First-principles data

formula	space group	system	method	remark	result
gaseous FeH2(CO)2	-	name: dicarbonyldihydridoiron	r2SCAN-D4//ωB97X-D3(BJ)	not checked against measurements	vertical ionization potential 9.23 eV; IE_ad (rearranged cation structure) 7.15 eV; vertical first electron affinity 1.49 eV; adiabatic electron affinity (AEA) 2.14 eV; anion VDE 2.69 eV
cubic SrTiO3	Pm-3m	Si replacing Sr, each chemical potential set to the energy per atom of the pure element	rev-vdW-DF2 with HSE06 band edges	the perfect host is probably unstable at 0 K; not checked against measurements	formation energy (E_F = E_g/2) 2.29 eV; defect charge state q (E_F at midgap) 2 e
diamond cubic Si	Fd-3m	Cl interstitial	DD-RSH-CAM	a lower state may be missing; this method missed its lab check	maximum stable charge state, q_max 1 e; lowest stable charge state q 0.00 e
free-standing 1T-SnSe2 ML with O2 in place of one Se atom	-	-	DFT-HSE06	a lower bound, as the guest's own compounds aren't counted; not checked against measurements	neutral defect formation energy (Sn-rich, O from O2 gas) -2.46 eV; neutral defect formation energy (Se-rich, O from O2 gas) -1.85 eV
amorphous SiO2 with 4.1 OH per nm²	-	bis(ethylcyclopentadienyl)ruthenium adsorbed on a full inhibitor layer of acetic acid (bound by AcOH + OH* → C2H3O2* + H2O; 3.4 per nm²), less one molecule per cell,, 1.45 nm² cell	transition-state theory on rev-vdW-DF2//r2SCAN+rVV10	not checked against measurements; one patch of a glass that a learned potential made; the slab has a lower form; with estimated vibrations	Arrhenius E_des for intact molecular desorption at 250 °C 0.58 eV; log10 of the molecular desorption rate constant in s⁻¹ at 150 °C 11.3; log10 of the molecular desorption rate constant in s⁻¹ at 250 °C 12.7
wurtzite GaN with Mg on 16.7% of the cation sites and Zr on 16.7% of the cation sites	-	stress-free, one quasi-random Ga32Mg8Zr8N48 cell, single domain	DFT-HSE06	the same calculation in r2SCAN+rVV10 missed its lab check	piezoelectric coefficient d33 10.8 pm/V; piezoelectric coefficient d31 -4.0 pm/V; piezoelectric coefficient d15 -3.3 pm/V; d33,f (clamped film, along c) 7.21 pm/V
B substituting for Si at the coincidence interface of tetragonal MoSi2(110) with Ti-terminated TiN(111)	-	substitutional solute on the Si sublattice at 0.5 Å from the interfacial plane, 0.71 nm² per solute, 4:9 supercell matching, rotation 0.1°, in-plane strain in TiN of 0.9% and 0.6%	DFT-r2SCAN	not checked against measurements; an idealized interface, with no sites tried inside the TiN	E_seg relative to a substitutional site in bulk MoSi2 (negative if bound) -0.52 eV
H3PO4-assisted hydrolysis of the Si–O bond in the silicon oxynitride cluster model SiF3-OSi(NH2)3 in aqueous solution	-	with 3 extra explicit water molecules and 1 M etchant, via an associative route	LC-ωPBE-D3(BJ)/SMD//B3LYP-D4	this method missed its lab check	reactant-complex free energy at 25 °C, referenced to the free reactants 1.8 kJ/mol; Gibbs energy change from the separated reactants to the first intermediate (adduct) at 25 °C -17.3 kJ/mol; ΔG(separated reactants → transition state 2) for forming the Si–O bond at 25 °C -2.3 kJ/mol; Gibbs free energy of the second intermediate (adduct) relative to the separated reactants at 25 °C -34.0 kJ/mol; Gibbs energy ΔG at 25 °C of the third intermediate (an adduct) referenced to infinitely separated reactants -34.4 kJ/mol; ΔG(INT4) vs. separated reactants (adduct, 25 °C) -9.4 kJ/mol
Ir(CH2CHCH2)2* + O* → Ir(CH2CHCH2)(CH2CCH2)* + OH* step on the (111) surface of Ir	-	-	harmonic transition-state theory on optB88-vdW//rev-vdW-DF2	the same calculation in rev-vdW-DF2 missed its lab check on barriers; the barrier may be far too high, as the path may not begin at the reactant's lowest pose	log₁₀(k_1/s⁻¹), forward step, per site with θ = 1 for each adsorbed reactant, T = 200 °C -1.7; log₁₀(k_1/s⁻¹), forward step, per site with θ = 1 for each adsorbed reactant, T = 300 °C 0.9; log₁₀(k_1/s⁻¹), forward step, per site with θ = 1 for each adsorbed reactant, T = 400 °C 2.8; log10 of the reverse reaction rate per site in s⁻¹ at unit coverages and 300 °C 0.9
e + ZnCl2(PH3) → Cl + ZnCl(PH3)+ + 2e (dissociative ionization, gas phase)	-	-	PBE0-D3(BJ)//ωB97X-D3(BJ)	not checked against measurements	thermochemical threshold at 0 K 10.66 eV
an isolated pair of neutral He and Cd atoms	-	lowest electronic state found, relative to the separate atoms	scalar-relativistic r2SCAN	not checked against measurements	interaction energy at a separation of 0.3 Å 848.1 eV; interaction energy at a separation of 0.35 Å 585.6 eV; interaction energy at a separation of 0.4 Å 412.6 eV; interaction energy at a separation of 0.45 Å 297.4 eV; interaction energy at a separation of 0.5 Å 219.3 eV; interaction energy at a separation of 0.6 Å 127.2 eV
adsorbed layer of H atoms on Si-terminated NiSi2(111)	-	in-plane cell area 1.15 nm²	optB88-vdW//rev-vdW-DF2	not checked against measurements; the surface itself rearranges	E_f per adsorbate at 15.6 nm⁻² (average, referenced to H2(g)) -0.05 eV; E_f per adsorbate at 18.2 nm⁻² (average, referenced to H2(g)) -0.01 eV; E_f per adsorbate at 23.4 nm⁻² (average, referenced to H2(g)) 0.08 eV
m-HfO2	-	Sn interstitial, lowest-energy state along the hop path	DFT-r2SCAN	a rival form or path lies close; not checked against measurements	lowest diagonal component of the elastic dipole tensor in its principal axes, for charge state +4 and a Fermi level at the valence band edge (positive if it swells the crystal) 0.6 eV; intermediate principal double-force moment of the defect (elastic dipole, positive = expansive), charge +4, Fermi level at the top of the valence band 22.7 eV; elastic dipole tensor, max. principal value (q = +4, E_F at VBM, > 0 for expansion) 36.5 eV
single Cu adatom on Cu(100) with 1/4 ML of adsorbed Cl	-	-	DFT-PBEsol	not checked against measurements; the added element's arrangement is assumed	hopping barrier along the easiest diffusion direction 0.286 eV
amorphous InGaZnO4 (cooled at 3 K/ps)	-	O atom (bonded to 2 Ga and 1 Zn; to 3 Ga and 1 Zn without the defect; 3.02 Å from the defect) at an O vacancy holding one H (charge +1; as H on metal; the missing O was bonded to 1 Ga and 3 Zn; nearest metals Ga at 1.8 Å, Zn at 1.9 Å, Zn at 2.9 Å, Zn at 3.1 Å and Ga at 3.3 Å)	DFT-r2SCAN	such values missed their lab check; a learned potential made the glass; includes a lasting rearrangement of the glass; the sign means little, as η is near 1	¹⁷O NMR quadrupolar coupling parameter C_Q 3.75 MHz; electric field gradient asymmetry parameter 0.96
an isolated pair of neutral Li and Pb atoms	-	lowest electronic state found, relative to the separate atoms	scalar-relativistic MP2	not checked against measurements; lacks spin-orbit coupling, which matters here	interaction energy at a separation of 0.7 Å 157.7 eV; interaction energy at a separation of 0.8 Å 100.1 eV; interaction energy at a separation of 0.9 Å 64.31 eV; interaction energy at a separation of 1 Å 42.06 eV; interaction energy at a separation of 1.1 Å 28.07 eV; interaction energy at a separation of 1.2 Å 19.06 eV